DFT results

HSE06 predicts that Ag on Zn's site next to S on O's site in wurtzite ZnO (P63mc) (charge 0, spin 1/2, about C3v symmetry, nucleus: O with 4 Zn at 2.01 to 2.02 Å, 2.67 Å from the atom with the most spin) has an isotropic ¹⁷O hyperfine coupling a of -22.1 MHz, an axial ¹⁷O hyperfine coupling b (A∥ = a + 2b) of -4.86 MHz, a quadrupole coupling eQVzz/h of ¹⁷O of -0.70 MHz, a field-gradient asymmetry η of 0.00, a net spin on the atom (in its Voronoi cell) of 0.031 electrons and a net s spin on the atom (in its PAW sphere) of 0.003 electrons.
r²SCAN on HSE06 geometries gives a vacant aluminum site complexed with substitutional hafnium on the aluminum site in alpha-Al2O3 (charge -1, spin 1/2, about C1 symmetry, nucleus: O with 3 Al at 1.87 to 1.99 Å, with the most spin) (remark: in a test radical the isotropic part was over 25% off the all-electron value) an isotropic ¹⁷O hyperfine coupling a of -92.8 MHz and an axial ¹⁷O hyperfine coupling b (A∥ = a + 2b) of -111 MHz.
r²SCAN on HSE06 geometries predicts that substitutional tantalum on the hafnium site complexed with substitutional sulfur on the oxygen site in monoclinic HfO2 (charge 0, spin 1/2, on the O site with 3 Hf at a mean 2.08 Å, about C1 symmetry, nucleus: O with 2 Hf at 2.06 to 2.08 Å and 1 Ta at 2.10 Å, 2.1 Å from the atom with the most spin) (remark: in a test radical the isotropic part was over 25% off the all-electron value) has an isotropic ¹⁷O hyperfine coupling a of -2.13 MHz and an axial ¹⁷O hyperfine coupling b (A∥ = a + 2b) of -4.05 MHz.
HSE06 gives interstitial potassium complexed with substitutional aluminum on the silicon site in α-quartz SiO2 (charge +1, spin 1/2, about C1 symmetry, nucleus: O with 2 Si at 1.61 to 1.63 Å, 4.84 Å from the atom with the most spin) (remark: HSE06, which gave the structure, may spread the hole too far) an isotropic ¹⁷O hyperfine coupling a of -6.69 MHz, an axial ¹⁷O hyperfine coupling b (A∥ = a + 2b) of -2.58 MHz, a quadrupole coupling eQVzz/h of ¹⁷O of -5.43 MHz, a field-gradient asymmetry η of 0.24, a net spin on the atom (in its Voronoi cell) of 0.014 electrons and a net s spin on the atom (in its PAW sphere) of 0.001 electrons.
r²SCAN on HSE06 geometries gives N on O's site next to Zn on In's site in bixbyite In2O3 (Ia-3) (charge +2, spin 1, on the In site with 6 O at a mean 2.19 Å, about C1 symmetry, nucleus: O with 4 In at 2.15 to 2.24 Å, 2.98 Å from the atom with the most spin) (remark: in a test radical the isotropic part was over 25% off the all-electron value) an isotropic ¹⁷O hyperfine coupling a of -4.45 MHz and an axial ¹⁷O hyperfine coupling b (A∥ = a + 2b) of -1.89 MHz.
HSE06 predicts that La on Hf's site next to interstitial H in HfZrO4 (Pc) (polar orthorhombic phase, Hf and Zr in alternate (001) planes, charge -1, spin 1/2, about C1 symmetry, nucleus: O with 1 H at 1.02 Å, 1 Hf at 2.09 Å, 1 Zr at 2.22 Å and 1 La at 2.48 Å, 3.51 Å from the atom with the most spin) (remark: this charge is never the stable one) has an isotropic ¹⁷O hyperfine coupling a of -74.8 MHz, an axial ¹⁷O hyperfine coupling b (A∥ = a + 2b) of -11.6 MHz, a quadrupole coupling eQVzz/h of ¹⁷O of -6.32 MHz, a field-gradient asymmetry η of 0.58, a net spin on the atom (in its Voronoi cell) of 0.071 electrons and a net s spin on the atom (in its PAW sphere) of 0.008 electrons.
HSE06 predicts that substitutional arsenic on the gallium site in β-Ga2O3 (C2/m, #12) (charge +1, spin 1/2, on the Ga site with 4 O at a mean 1.84 Å, about Cs symmetry, nucleus: O with 1 As at 1.77 Å and 2 Ga at 1.90 to 2.11 Å, 1.77 Å from the atom with the most spin, mean of 2 alike) (remark: this charge is never the stable one) has an isotropic ¹⁷O hyperfine coupling a of -51.6 MHz, an axial ¹⁷O hyperfine coupling b (A∥ = a + 2b) of -9.89 MHz, a quadrupole coupling eQVzz/h of ¹⁷O of 7.89 MHz, a field-gradient asymmetry η of 0.79, a net spin on the atom (in its Voronoi cell) of 0.055 electrons and a net s spin on the atom (in its PAW sphere) of 0.006 electrons.
HSE06 predicts that substitutional zirconium on the yttrium site complexed with substitutional zirconium on the yttrium site in bixbyite Y2O3 (charge -1, spin 1/2, on the Y site with 6 O at a mean 2.28 Å and the Y site with 6 O at a mean 2.28 Å, about C1 symmetry, nucleus: O with 4 Y at 2.24 to 2.34 Å, 4.05 Å from the atom with the most spin) has an isotropic ¹⁷O hyperfine coupling a of -9.82 MHz, an axial ¹⁷O hyperfine coupling b (A∥ = a + 2b) of -2.25 MHz, a quadrupole coupling eQVzz/h of ¹⁷O of -0.78 MHz, a field-gradient asymmetry η of 0.86, a net spin on the atom (in its Voronoi cell) of 0.041 electrons and a net s spin on the atom (in its PAW sphere) of 0.001 electrons.
r²SCAN on HSE06 geometries gives substitutional chromium on the germanium site in argutite (GeO2) (charge -1, spin 3/2, about D2h symmetry, nucleus: O with 2 Ge at 1.84 Å and 1 Cr at 1.96 Å, 1.96 Å from the atom with the most spin, mean of 2 alike) (remark: in a test radical the isotropic part was over 25% off the all-electron value) an isotropic ¹⁷O hyperfine coupling a of 2.60 MHz and an axial ¹⁷O hyperfine coupling b (A∥ = a + 2b) of -0.92 MHz.
r²SCAN on HSE06 geometries predicts that substitutional titanium on the zirconium site complexed with substitutional nitrogen on the oxygen site in monoclinic ZrO2 (P21/c, #14) (charge +2, spin 1/2, on the O site with 3 Zr at a mean 2.09 Å, about C1 symmetry, nucleus: O with 1 Ti at 1.94 Å and 2 Zr at 2.14 to 2.23 Å, 2.47 Å from the atom with the most spin) (remark: in a test radical the isotropic part was over 25% off the all-electron value) has an isotropic ¹⁷O hyperfine coupling a of -15.2 MHz and an axial ¹⁷O hyperfine coupling b (A∥ = a + 2b) of -9.59 MHz.
r²SCAN on HSE06 geometries predicts that a vacant oxygen site complexed with substitutional lanthanum on the zirconium site in zircon (ZrSiO4) (charge -2, spin 1/2, about Cs symmetry, nucleus: O with 1 Si at 1.72 Å and 2 Zr at 2.08 to 2.21 Å, 4.37 Å from the atom with the most spin, mean of 2 alike) (remark: in a test radical the isotropic part was over 25% off the all-electron value) has an isotropic ¹⁷O hyperfine coupling a of -21.6 MHz and an axial ¹⁷O hyperfine coupling b (A∥ = a + 2b) of -1.74 MHz.